Computed values

1. BaSrCaReS6 [I-4]: GGA-PBE (remark: doubtful: the cell and its end members may not have kept one structure) Ba<sub>2</sub>CaReS<sub>6</sub>–Sr<sub>2</sub>CaReS<sub>6</sub> mixing energy (I4/m endmembers as reference) -0.708 meV/atom